DFT results

- Ba3In2As2P2 (Cm), +1.5% biaxial strain in the (001) plane: HSE06 calculated E_g (direct) 1.129 eV, elastic strain energy 2.037 meV per atom, half-trace of the in-plane stress tensor (compression negative) 0.690 GPa
- Al6NP4As (P3m1): HSE06 m_e* 0.27 m_0
- Sn2FeMn (P4/mmm): RPA@PBEsol (remark: not the ground state; doubtful: it includes the strain energy of another functional's geometry) ΔE_f 0.26 eV atom⁻¹
- RhRb5SO2 (P4/mmm): PBEsol average volume per atom 30.8 Å³/atom